Computed values

formula & theory & remark & reaction enthalpy at 298 K [eV] \\
\hline
reaction Ti(CH3CH(CH3)O)4(g) + 2 SiH2Cl2(g) → TiSi2(s) + 4 CH3C(CH3)O(g) + 2 H2(g) + 4 HCl(g) & ωB97M(2) with measured sublimation enthalpies and rev-vdW-DF2's formation energy of the solid & the same calculation in ωB97M-V missed its lab check & 7.51 \\
reaction Ti(CH3)2Cp2(g) + 17/2 [AlH(CH3)2]2(g) → Al3Ti(s) + 2 AlCp(g) + 12 Al(CH3)3(g) + 17/2 H2(g) & ωB97M-V with measured sublimation enthalpies and rev-vdW-DF2's formation energy of the solid & this method missed its lab check & 6.13 \\